Calculated properties

Crystal; Space group; System; Functional; Remark; Result
rhombohedral BiAlO₃; R3c, no. 161; -2.25% biaxial strain in the (0001) plane, other dimensions held; LDA; -; hole mass (harmonic mean over directions) 1.844 m_e
delafossite copper tantalum nitride; -; -; mBJ; doubtful; hole mass (harmonic mean over directions) 0.424 m_e
WMoS2Se2; P-6m2; -; PBE; -; hole mass (harmonic mean over directions) 0.817 m_e
molybdenum sulfoselenide; C2/m, no. 12; -; rVV10; -; hole mass (harmonic mean over directions) 0.876 m_e
ordered Sc₀.₆In₀.₄N; I4/mmm, no. 139; +2.25% uniaxial strain along [001]; r2SCAN; -; hole mass (harmonic mean over directions) 0.523 m_e
lithium lead triiodide; Pm-3m, no. 221; -; PBEsol; -; hole mass (harmonic mean over directions) 0.136 m_e
ordered Ba₀.₅Ca₀.₅SnO₃; P4/mmm, no. 123; -; revPBE+D3; doubtful; hole mass (harmonic mean over directions) 1.085 m_e
SiGe5N8; I-4; +1.5% biaxial strain in the (001) plane, other dimensions held; PBEsol; doubtful; "hole mass (harmonic mean over directions) 1.465 m_e; energy relative to the unstrained cell 5.957 meV/atom"
LiBeAs; P4/nmm, no. 129; +1% uniaxial strain along [100]; WC; -; "hole mass (harmonic mean over directions) 0.282 m_e; energy relative to the unstrained cell 0.677 meV/atom; uniaxial stress, positive in tension 1.483 GPa"
gallium monotelluride; -; 2D sheet, +1.5% uniaxial strain in its plane, at right angles to a shortest lattice vector; WC; -; hole mass (harmonic mean over directions) 1.584 m_e
Ca₂SbF; R-3m, no. 166; -; LDA; doubtful; hole mass (harmonic mean over directions) 0.468 m_e
ordered W₀.₇₅Mo₀.₂₅Se₂; P-6m2, no. 187; +0.5% biaxial strain in the (0001) plane; PBEsol; -; hole mass (harmonic mean over directions) 0.835 m_e
germanium(II) fluoride; P2₁2₁2₁, no. 19; +1.5% uniaxial strain along [001]; rev-vdW-DF2; -; "hole mass (harmonic mean over directions) 2.401 m_e; energy relative to the unstrained cell 0.050 meV/atom; uniaxial stress, positive in tension 0.423 GPa"
HfTiO4; Pc; -; PBE; -; hole mass (harmonic mean over directions) 1.655 m_e
MgZnO2; Pm; +2% biaxial strain in the (010) plane, other dimensions held; PBE; -; "hole mass (harmonic mean over directions) 0.899 m_e; energy relative to the unstrained cell 7.777 meV/atom; mean in-plane stress, positive in tension 4.875 GPa"
La₂HfN₂S₂; P-6m2, no. 187; -; PBE; doubtful: the gap is so narrow that the bands may be inverted; hole mass (harmonic mean over directions) 0.186 m_e